Calculated properties

| crystal | symmetry | system | theory | result |
|---|---|---|---|---|
| Sn2Ge3C | P3m1 | - | GGA-PBEsol | density of states N(E) averaged over approximately E_F ± 0.2 eV 0.133 states/eV per atom; Voigt–Reuss–Hill shear modulus 37.78 GPa; modulus of elasticity (Hill average) 96.18 GPa; elastic constant C11 119.8 GPa; elastic constant C12 47.18 GPa; elastic constant C13 36.88 GPa |
| CuBiSeTe | - | neutral antisite Se on the Te sublattice in a sheet, 32-atom simulation cell | HSE | IP 5.38 eV |